First-principles data

Task: estimate the DFT (PBEsol) result for Hf2Zr3N4 (space group P-3m1) (+3% equibiaxial strain in (0001)).
Answer: E_strain 26.81 meV/atom and mean in-plane normal stress in the tension-positive convention 10.21 GPa

Q: What does AM05 give for V5RuGe2 (space group P-4m2) (-2.4% uniaxial strain along [100])?
A: The density of states within about 0.2 eV of the Fermi energy is 0.563 states/eV per atom.

Task: estimate the PET-OMAD-S (machine-learned potential) result for Mo2InC (space group R3m).
Answer: elastic modulus C44 79.55 GPa, VRH Poisson's ratio 0.294, polycrystalline longitudinal elastic wave velocity v_l 5.432 km/s, polycrystalline shear wave velocity 2.932 km/s and Debye temperature (elastic) 400.8 K

Q: What does HSE06 hybrid DFT give for UAu2Si2 (space group P4/nmm) (remark: not the ground state; doubtful: it includes the strain energy of another functional's geometry)?
A: The ΔE_f is -0.42 eV/atom.